Relaxed structures from a DFT study of the reaction C7H18NO2Si* → C3H8N* + C4H10O2Si* at a full inhibitor layer of (3-aminopropyl)triethoxysilane (bound by APTES → SiC7H18NO2* + C2H5O*; 1.3 per nm²) on bare W(110)

They can include metastable forms and reference structures, such as a clean host or a free molecule. Learned potentials proposed many of the starting structures, and made any amorphous part.

A slab (C18H46N2O6Si2W84), relaxed in r2SCAN+rVV10 with the first 42 atoms held:
158
Lattice="12.9382 0 0 -5.9863 11.47 0 0 0 30" pbc="T T F"
W 3.862 0.273 6
W 11.586 0.819 6
W 6.373 1.365 6
W 1.159 1.912 6
W 8.883 2.458 6
W 3.669 3.004 6
W -1.545 3.55 6
W 6.179 4.096 6
W 0.965 4.643 6
W 8.69 5.189 6
W 3.476 5.735 6
W -1.738 6.281 6
W 5.986 6.827 6
W 0.772 7.374 6
W 8.497 7.92 6
W 3.283 8.466 6
W -1.931 9.012 6
W 5.793 9.558 6
W 0.579 10.104 6
W -4.635 10.651 6
W 3.09 11.197 6
W 0 0 8.235
W 7.724 0.546 8.235
W 2.51 1.092 8.235
W 10.235 1.639 8.235
W 5.021 2.185 8.235
W -0.193 2.731 8.235
W 7.531 3.277 8.235
W 2.317 3.823 8.235
W 10.042 4.37 8.235
W 4.828 4.916 8.235
W -0.386 5.462 8.235
W 7.338 6.008 8.235
W 2.124 6.554 8.235
W -3.09 7.101 8.235
W 4.635 7.647 8.235
W -0.579 8.193 8.235
W 7.145 8.739 8.235
W 1.931 9.285 8.235
W -3.283 9.832 8.235
W 4.441 10.378 8.235
W -0.772 10.924 8.235
W -1.536 3.548 10.447
W 3.855 0.277 10.459
W 11.575 0.823 10.477
W 6.375 1.369 10.457
W 1.156 1.908 10.487
W 8.883 2.464 10.47
W 3.674 3.016 10.487
W 6.193 4.089 10.474
W 0.969 4.623 10.488
W 8.7 5.208 10.479
W 3.469 5.731 10.457
W -1.731 6.292 10.486
W 5.991 6.842 10.462
W 0.784 7.371 10.458
W 8.499 7.934 10.49
W 3.292 8.479 10.468
W -1.935 9.001 10.484
W 5.798 9.57 10.488
W 0.571 10.089 10.463
W -4.642 10.643 10.467
W 3.081 11.196 10.463
W 7.735 0.545 12.62
W 2.496 1.112 12.588
W 10.217 1.637 12.589
W 7.53 3.222 12.631
W 10.074 4.409 12.637
W -0.379 5.451 12.567
W 7.387 6.026 12.637
W 2.122 6.574 12.614
W 4.624 7.603 12.572
W 1.892 9.266 12.606
W -0.746 10.914 12.564
W 5.065 2.196 12.708
W -0.232 2.697 12.75
W 2.318 3.84 12.722
W 4.843 4.915 12.674
W -3.017 7.124 12.712
W -0.575 8.21 12.725
W 7.153 8.705 12.727
W -3.293 9.901 12.691
W 4.395 10.372 12.743
W 6.91 11.465 12.692
O 8.324 4.584 14.044
O -1.79 7.683 14.44
H 5.298 1.315 14.536
H 2.691 1.083 14.839
Si 4.281 3.742 14.85
O 4.563 10.15 14.932
Si 6.264 10.392 14.871
N -0.283 2.997 15.02
H -0.783 3.881 15.05
O 6.883 8.775 15.002
N -3.073 10.034 14.976
H -0.869 5.968 15.13
H -2.74 9.07 15.109
H -1.143 10.779 15.119
O 2.551 3.873 15.171
C 4.645 1.888 15.279
H 0.688 3.182 15.272
H 1.372 5.559 15.271
H 6.607 6.776 15.287
H -3.991 10.109 15.404
H 8.38 0.13 15.497
H 11.263 1.503 15.465
C 8.234 4.688 15.479
C -1.388 6.861 15.526
H 5.165 7.724 15.52
C 3.493 0.948 15.596
H 2.911 9.146 15.554
C -2.103 10.939 15.636
H 0.993 1.099 15.711
H 7.184 4.557 15.744
H 8.541 5.711 15.73
C 6.244 7.706 15.725
H 10.163 3.854 15.807
H 8.859 2.663 15.854
C 2.117 5.053 15.897
H 0.414 7.956 15.913
C -0.869 2.036 15.981
H 2.964 5.737 16.003
H -2.287 6.505 16.047
C 3.602 9.891 15.966
H 5.373 1.918 16.102
C 9.136 3.681 16.135
O 4.97 4.525 16.182
C 2.868 11.145 16.374
C 0.209 1.081 16.466
H 3.008 1.24 16.534
C -0.48 7.634 16.456
C 6.683 11.112 16.597
H -1.946 10.628 16.677
H 9.528 0.407 16.825
H -1.316 2.57 16.826
H -0.986 8.521 16.844
H 4.128 9.445 16.817
H -5.466 10.498 17.046
H 2.087 10.895 17.097
H 9.094 3.783 17.223
H 0.53 4.275 17.176
C 6.542 7.757 17.205
C 1.54 4.682 17.253
H -0.184 7.012 17.303
H 5.823 11.041 17.275
H 0.646 1.456 17.399
H 7.62 7.728 17.383
C 4.825 4.088 17.524
H 6.686 2.993 17.636
H 4.194 3.19 17.578
H 6.089 6.883 17.678
H 6.141 8.651 17.686
H 2.162 3.943 17.757
H 1.494 5.57 17.888
H 6.809 4.681 18.138
H 4.307 4.874 18.089
C 6.169 3.798 18.162
H 6.035 3.499 19.205

A slab (C18H46N2O6Si2W84), relaxed in r2SCAN+rVV10 with the first 42 atoms held:
158
Lattice="12.9382 0 0 -5.9863 11.47 0 0 0 30" pbc="T T F"
W 3.862 0.273 6
W 11.586 0.819 6
W 6.373 1.365 6
W 1.159 1.912 6
W 8.883 2.458 6
W 3.669 3.004 6
W -1.545 3.55 6
W 6.179 4.096 6
W 0.965 4.643 6
W 8.69 5.189 6
W 3.476 5.735 6
W -1.738 6.281 6
W 5.986 6.827 6
W 0.772 7.374 6
W 8.497 7.92 6
W 3.283 8.466 6
W -1.931 9.012 6
W 5.793 9.558 6
W 0.579 10.104 6
W -4.635 10.651 6
W 3.09 11.197 6
W 0 0 8.235
W 7.724 0.546 8.235
W 2.51 1.092 8.235
W 10.235 1.639 8.235
W 5.021 2.185 8.235
W -0.193 2.731 8.235
W 7.531 3.277 8.235
W 2.317 3.823 8.235
W 10.042 4.37 8.235
W 4.828 4.916 8.235
W -0.386 5.462 8.235
W 7.338 6.008 8.235
W 2.124 6.554 8.235
W -3.09 7.101 8.235
W 4.635 7.647 8.235
W -0.579 8.193 8.235
W 7.145 8.739 8.235
W 1.931 9.285 8.235
W -3.283 9.832 8.235
W 4.441 10.378 8.235
W -0.772 10.924 8.235
W -1.536 3.548 10.447
W 3.856 0.276 10.46
W 11.575 0.823 10.478
W 6.375 1.369 10.457
W 1.156 1.908 10.488
W 8.883 2.464 10.47
W 3.674 3.016 10.487
W 6.193 4.09 10.474
W 0.969 4.623 10.488
W 8.699 5.208 10.48
W 3.469 5.731 10.457
W -1.731 6.292 10.485
W 5.991 6.842 10.463
W 0.784 7.372 10.458
W 8.499 7.934 10.491
W 3.292 8.479 10.468
W -1.935 9.001 10.484
W 5.798 9.57 10.489
W 0.571 10.089 10.463
W -4.642 10.643 10.468
W 3.081 11.196 10.463
W 7.734 0.546 12.62
W 2.495 1.11 12.589
W 10.217 1.638 12.589
W 7.529 3.223 12.631
W 10.075 4.407 12.636
W -0.377 5.45 12.567
W 7.386 6.026 12.637
W 2.121 6.575 12.615
W 4.622 7.603 12.572
W 1.892 9.267 12.607
W -0.746 10.914 12.564
W 5.064 2.196 12.708
W 2.317 3.84 12.722
W 4.84 4.915 12.675
W -3.017 7.124 12.712
W -0.573 8.208 12.726
W 7.152 8.706 12.729
W -3.293 9.901 12.693
W 4.394 10.373 12.742
W 6.91 11.464 12.694
W -0.232 2.696 12.751
O 8.326 4.59 14.041
O -1.786 7.683 14.439
H 5.3 1.316 14.534
H 2.695 1.081 14.838
Si 4.28 3.742 14.853
O 4.555 10.157 14.93
Si 6.259 10.39 14.873
N -0.275 2.993 15.02
O 6.869 8.77 15.008
N -3.07 10.034 14.978
H -0.765 3.883 15.057
H -0.924 5.946 15.147
H -2.74 9.07 15.113
H -1.139 10.78 15.117
O 2.552 3.867 15.178
C 4.647 1.888 15.278
H 0.698 3.168 15.27
H 1.359 5.542 15.288
H 6.573 6.773 15.291
H -3.987 10.113 15.406
H 8.417 0.202 15.487
H 11.267 1.502 15.458
C 8.244 4.703 15.476
C -1.399 6.867 15.534
H 5.134 7.733 15.501
H 2.869 9.2 15.534
C 3.496 0.948 15.596
C -2.098 10.939 15.636
H 0.992 1.089 15.715
H 7.197 4.56 15.749
H 8.539 5.732 15.717
C 6.211 7.707 15.722
H 10.184 3.889 15.781
H 8.891 2.689 15.879
C 2.111 5.04 15.909
H 0.459 7.88 15.881
C -0.868 2.033 15.978
H 2.952 5.731 16.014
C 3.579 9.922 15.957
H 5.376 1.918 16.099
C 9.166 3.715 16.135
H -2.304 6.557 16.074
O 4.971 4.525 16.184
C -0.447 7.618 16.437
C 2.877 11.195 16.366
C 0.206 1.076 16.468
H 3.011 1.239 16.533
C 6.674 11.109 16.6
H -1.939 10.628 16.677
H 9.552 0.432 16.834
H -1.318 2.568 16.821
H -0.903 8.54 16.803
H 4.085 9.455 16.808
H 7.457 10.491 17.054
H 2.078 10.964 17.076
H 9.146 3.838 17.22
H 0.539 4.238 17.191
C 6.484 7.757 17.207
C 1.542 4.661 17.266
H -0.178 7.004 17.299
H 5.81 11.043 17.273
H 0.642 1.451 17.401
H 7.559 7.718 17.403
C 4.839 4.081 17.525
H 6.709 2.999 17.606
H 4.212 3.181 17.58
H 6.015 6.888 17.674
H 6.083 8.655 17.679
H 2.176 3.932 17.77
H 1.483 5.548 17.9
C 6.19 3.792 18.149
H 6.823 4.681 18.131
H 4.324 4.863 18.098
H 6.069 3.475 19.188
